{"formula": "Co₃Ge₂Nb₃Si", "sg": "P-62m", "xc": "revPBE", "remark": "doubtful: it includes the strain energy of another functional's geometry", "enthalpy of formation [eV atom⁻¹]": -0.4}
{"formula": "NbO₆RuSr₂(100) surface", "sg": "I4/m", "case": "11.1 Å thick", "xc": "RPBE", "E_vac − EF [eV]": 3.5}
{"formula": "15R-silicon carbide", "case": "neutral vacant C site (Va_C) (site 2 of 5), supercell of 40 atoms", "measured": "undoped SiC (15R, R3m): band gap = 2.9 eV (indirect)", "xc": "HSE06@PBE", "calculated widest band gap in the vicinity of the Fermi level [eV]": 1.486, "calculated occupied-unoccupied gap [eV]": 0.520}
{"formula": "Ta", "sg": "Im-3m", "xc": "r²SCAN", "D(E) averaged from about 0.2 eV below to about 0.2 eV above EF [states/eV per atom]": 1.225, "average Fermi velocity [10⁵ m/s]": 6.350}
{"formula": "LiMg₂(10-10) surface", "sg": "R32", "case": "9.5 Å thick", "xc": "LDA", "remark": "doubtful", "D(E) averaged from about 0.2 eV below to about 0.2 eV above EF [states/eV per atom]": 0.469}
{"formula": "TaPtAl2", "sg": "Pmc21", "case": "(010) surface, 11.3 Å film", "xc": "r²SCAN", "D(E) averaged from about 0.2 eV below to about 0.2 eV above EF [states/eV per atom]": 0.683}
{"formula": "aluminum selenide", "sg": "Cc", "case": "As at the Se position (As_Se) (site 1 of 3), 1 out of 18", "xc": "GGA-PBEsol", "total spin moment per cell [μ_B]": 1, "maximum site-projected spin moment [μ_B]": 0.323}
{"formula": "half-Heusler CoMnSb", "xc": "MACE-MPA-0 (machine-learned potential)", "V/N [Å^3/atom]": 17}
{"formula": "L10 GaMn(110) surface", "case": "15.1 Å thick", "xc": "GGA-PBE", "net magnetization [Bohr magnetons per atom]": 1.3}
{"formula": "B₆Co₂₁Mn₂", "sg": "Fm-3m", "xc": "GGA-PBE", "a-axis lattice constant [angstrom]": 10.41}
{"formula": "Ga₄SSe₂Te", "sg": "P3m1", "case": "P at the Se position (P_Se) (site 1 of 2), 1 out of 8", "xc": "PBEsol+D3(BJ)", "calculated occupied-unoccupied gap [eV]": 0.000}
{"formula": "ReS₃TeV", "sg": "Pmn2₁", "case": "two-dimensional (2D) nanosheet, layer count 2", "xc": "PBE+D3(BJ)", "remark": "doubtful", "IP [eV]": 3.8}
{"formula": "Mo₄Ta₃Ti", "sg": "Cmm2", "case": "Hf at the Mo position (Hf_Mo) (site 4 of 4), x_Hf = 25%", "xc": "WC", "D(E) averaged from about 0.4 eV below to about 0.4 eV above EF [states/eV per atom]": 1.046}
{"formula": "Au₃Bi(100) surface", "sg": "Pmmn", "case": "7.0 Å thick", "xc": "RPBE", "remark": "doubtful: it includes the strain energy of another functional's geometry", "surface energy σ [J/m2]": 0.5}
{"formula": "HfPtSe₃Te", "case": "P at the Te position (P_Te) (next to 1 Hf and 2 Pt) in a sheet, x_P = 16.7%", "xc": "revPBE", "D(E) averaged from about 0.4 eV below to about 0.4 eV above EF [states/eV per atom]": 0.161}
{"formula": "rock-salt MnO", "sg": "Fm-3m", "case": "(001) surface, 6.7 Å film", "xc": "GGA-PBE", "remark": "not the ground state", "mean nearest-neighbour (NN) spacing [angstrom]": 2.223, "film thickness (nucleus to nucleus) [angstrom]": 4.478, "minimum atomic pair distance r_min [angstrom]": 2.223}